crystal	symmetry	case	method	remark	result	expt.
Ba2Au3Zn4Sn	C222	-	hybrid DFT (HSE06)	-	density of states within about 0.4 eV of the Fermi level 0.413 states/eV per atom	-
Ca4Mg2Co3Rh	C2	-	hybrid DFT (HSE06)	-	density of states within about 0.4 eV of the Fermi level 0.450 states/eV per atom; spin polarisation near the Fermi level -15.77 %; largest spin moment on one atom 2.031 μB	-
(110)-oriented orthorhombic Pd-Ni compound Pd2Ni surface	Immm, orthorhombic	film thickness 10.8 Å	SOGGA	doubtful: it includes the strain energy of another functional's geometry	surface energy 1.9 J/m²	-
monoclinic AsRuSe	P21, monoclinic	-	DFT (PBEsol)	-	formation energy -0.5 eV per atom	-
monoclinic AlBa3Ga2Ir3Sr3	Cm, monoclinic	-	DFT (r2SCAN)	-	formation energy -0.5 eV per atom	-
Be4CoAl	F-43m	neutral Be-on-Al antisite, 48-atom cell, from the pure elements	DFT (r2SCAN)	-	formation energy 1.1 eV	-
(110)-oriented tetragonal Co-Ga-Al compound Co5GaAl4 surface	P4/mmm, tetragonal	film thickness 4.0 Å	SevenNet-l3i5 (machine-learned potential)	-	surface energy 1.8 J/m²	-
rhombohedral Ni-Cu-Al compound Ni3CuAl3	R3m, rhombohedral	-	EAM (force field)	doubtful: it relaxed to a cell whose proportions differ from the given one's by over 8%	shear modulus (Hill average) 30.31 GPa; Young's modulus (Hill average) 79.20 GPa; elastic constant C11 106.4 GPa; elastic constant C12 43.72 GPa; elastic constant C13 42.59 GPa; elastic constant C33 149.2 GPa	-
(110)-oriented tetragonal Ti-Nb-Zn compound Ti2NbZn3 surface	P4/mmm, tetragonal	film thickness 6.0 Å	DFT (LDA)	-	density of states within about 0.2 eV of the Fermi level 1.363 states/eV per atom	-
tetragonal Ti-Mn-Au compound Ti4MnAu3	P4/mmm, tetragonal	Zr_Ti (13-fold site), x_Zr = 12.5%	DFT (PBEsol)	doubtful	net spin moment of the cell 2.067 μB	-
monoclinic Zn2WO4 (zinc tungsten oxide)	C2/c, monoclinic	P_O (3-fold site), site fraction 1/16	DFT (r2SCAN)	-	substitution energy 5.4 eV	-
hexagonal TiPdGe (titanium palladium germanide)	P63mc, hexagonal	(11-20)-oriented surface, film thickness 8.4 Å	DFT (PBEsol)	-	surface energy 1.9 J/m²	-
tetragonal Mg4In2N (magnesium indium nitride)	I41/amd, tetragonal	(110)-oriented surface, film thickness 4.6 Å	HISS	doubtful: it includes the strain energy of another functional's geometry	surface energy 1.0 J/m²	-
monoclinic Zr3V2C5 (zirconium vanadium carbide)	C2/m, monoclinic	-	DFT (LDA)	-	density of states within about 0.4 eV of the Fermi level 0.415 states/eV per atom	-
hexagonal Mg-Sc-Au compound MgScAu2	P63/mmc, hexagonal	-	PET-OMAD-S (machine-learned potential)	without LO-TO splitting	highest zone-center phonon frequency 301 cm⁻¹	-
(110)-oriented tetragonal Nb-W-Mo compound NbW5Mo4 surface	P4/mmm, tetragonal	film thickness 6.7 Å	HISS	doubtful: it includes the strain energy of another functional's geometry	surface energy 3.9 J/m²	-
orthorhombic AlAs5BGa3	Imm2, orthorhombic	Pb_Al, site fraction 1/5	DFT (r2SCAN)	-	substitution energy 2.6 eV	-
Sc2Cu2Zn	P4/mbm	(100) surface, 3.5 Å film	MACE-MPA-0 (machine-learned potential)	-	surface energy 1.3 J/m²	-
(10-10)-oriented hexagonal Y-Cu-Ga compound YCu3Ga2 surface	P63/mmc, hexagonal	film thickness 3.5 Å	hybrid DFT (HSE06)	-	density of states within about 0.2 eV of the Fermi level 0.347 states/eV per atom	-
rhombohedral Ag-Cu-Al compound AgCu2Al4	R-3m, rhombohedral	v_Cu⁰, pure-element reservoirs, 28-atom supercell	DFT (r2SCAN)	-	formation energy 0.9 eV	-
Mg6SiO8	Fm-3m	-	hybrid DFT (HSE06)	-	calculated widest gap near the Fermi level 6.857 eV; calculated gap between filled and empty levels 6.857 eV	-
rhombohedral Y-Pt-Ga-Al compound YPt4Ga2Al	R-3m, rhombohedral	In_Al, site fraction 1/4	DFT (r2SCAN)	-	density of states within about 0.4 eV of the Fermi level 0.269 states/eV per atom	-
Ir2NiO6	P42/mnm	(001) surface, 13.9 Å film	DFT (r2SCAN)	doubtful	work function 5.6 eV	-
cubic MnRhTe (manganese rhodium telluride)	F-43m, cubic	(110)-oriented surface, film thickness 6.4 Å	HSEsol	-	net magnetic moment 1.4 μB per atom	-
Sc3BiTe2	Immm	(001) surface, 6.2 Å film	DFT (PBEsol)	-	surface energy 0.8 J/m²	-
tetragonal Mg2TiO4 (magnesium titanium oxide)	P4122, tetragonal	-	LAK	doubtful: it includes the strain energy of another functional's geometry	formation energy -3.2 eV per atom	Mg2TiO4 (Fd-3m): formation enthalpy = -2164 kJ/mol (298 K)
rhombohedral Ba2LaTaO6 (barium lanthanum tantalum oxide)	R-3, rhombohedral	Zr_Ba, site fraction 1/8	hybrid DFT (HSE06)	doubtful: it includes the strain energy of another functional's geometry	substitution energy 3.1 eV	-
Ca-Mg-Cu compound CaMg2Cu4	-	(100)-oriented film, roughly 8 angstroms thick, using the ordered phase's crystallographic axes, outermost copper atoms replaced by nickel	DFT (PBEsol)	-	work function 3.9 eV	-
monoclinic HfSTe3W	Cm, monoclinic	-	DFT (LDA)	doubtful: it includes the strain energy of another functional's geometry	formation energy -0.5 eV per atom	-
trigonal InGa2AlSe4 (indium gallium aluminum selenide)	P3m1, trigonal	Hg_Al (next to 1 In and 3 Se), site fraction 1/6	r2SCAN+D3(BJ)	-	substitution energy 1.4 eV	-
tetragonal Hf4GaSi (hafnium gallium silicide)	I422, tetragonal	-	DFT (r2SCAN)	-	density of states within about 0.4 eV of the Fermi level 0.679 states/eV per atom; shear modulus (Hill average) 89.93 GPa; Young's modulus (Hill average) 221.0 GPa; elastic constant C11 232.5 GPa; elastic constant C12 82.66 GPa; elastic constant C13 85.90 GPa	-
hexagonal SrAs (strontium arsenide)	P-6m2, hexagonal	(11-20)-oriented surface, film thickness 12.0 Å	optB88-vdW	doubtful	density of states within about 0.2 eV of the Fermi level 0.272 states/eV per atom	-